## monoclinic PdNb₂S₆ in C2/m, +2.4% biaxial strain in the (010) plane
DFT-r2SCAN results
N(E) within ~0.2 eV of E_F: 0.153 states/eV per atom

## monoclinic CoAlCl₆ in C2/m
DFT-HSE06 results
calculated E_g: 3.47 eV